Simulation summary

r2SCAN with HSE06 band edges predicts that interstitial Zn in LiNbO3-type ZnTiO3 in R3c (remark: further charges may be stable) has a free-to-bound emission linewidth at 300 K (hole capture in charge state +1) of 0.58 eV.